Computed values

crystal, space group, system, method, remark, result
Cu2AlBS4, C2, -, B3PW91, -, 50th-percentile optical transition energy 8.028 eV
Mo4AsP7, "P1, triclinic", -, HSE06, -, computed electronic band gap 0.00 eV
Hf6VBi2, P31m, "P substituting for Bi, 1 in 6", r²SCAN, -, DOS near EF (about ±0.4 eV) 0.724 states/eV per atom
ZnGa5O8, "I-4m2, tetragonal", "V_{Ga}^× (4-fold site), 28-atom supercell, elemental reference states", HSE06, doubtful: it includes the strain energy of another functional's geometry, ΔEf 1.62 eV
InGaAl2N4, C2/m, "(010) surface, 4.5 Å film", r²SCAN, -, surface formation energy 2.63 J/m²
PdZnIn4, "P4/mmm, tetragonal", "Sn_{In}, 1 of 16 replaced", r²SCAN, -, lattice parameter a 4.548 Å; unit-cell parameter c 6.508 Å; average bond length at the dopant site (10 nearest neighbors) 3.066 Å; change in cell volume per atom 0.314 %
ZnAl4As4Se, "R3m, rhombohedral", -, r²SCAN, -, volume 22.9 Å3/atom
Cr3PdN, "Pm-3m, cubic", -, GGA-PBEsol, not the ground state; doubtful, DOS near EF (about ±0.4 eV) 1.284 states/eV per atom
TiRu6Al5, Cmmm, "(010) surface, 12.7 Å film", HISS, -, computed electronic band gap 0.00 eV
BaMnS2O8, R-3, "neutral Cu interstitial, 36-atom cell, from the pure elements", GGA-PBEsol, -, ΔEf 4.25 eV
(101) Nb4CrSi3 surface, "I4/mcm, tetragonal", slab thickness = 10.9 Å, HISS, doubtful: it includes the strain energy of another functional's geometry, surface formation energy 2.66 J/m²
(110) Ti4RuCoCu2 surface, "P4mm, tetragonal", slab thickness = 8.6 Å, GGA-PBEsol, -, net magnetization 0.05 μ_B/atom
LiMnCl3, "R-3, rhombohedral", -, r2SCAN+rVV10, -, net magnetization 1.00 μ_B/atom
AuNi5Se8, "I-4m2, tetragonal", "Bi_{Se} (next to 1 Au and 3 Ni), 1 of 16 replaced", HSE06, -, DOS near EF (about ±0.4 eV) 0.407 states/eV per atom
(11-20) BaMnWO6 surface, "P312, trigonal", slab thickness = 7.6 Å, r²SCAN, -, electron affinity (EA) 4.75 eV
W7Mo, Im-3m, "neutral Mo vacancy, 32-atom cell", r²SCAN, -, DOS near EF (about ±0.4 eV) 0.441 states/eV per atom